LDA predicts that a two-dimensional crystal of Hf<sub>2</sub>ZrSnSe<sub>8</sub> (remark: doubtful: it includes the strain energy of another functional's geometry) has an E<sub>mix</sub> (reference: Hf<sub>3</sub>ZrSe<sub>8</sub> and ZrSn<sub>3</sub>Se<sub>8</sub> sheets of the same type) of 23.59 meV per atom.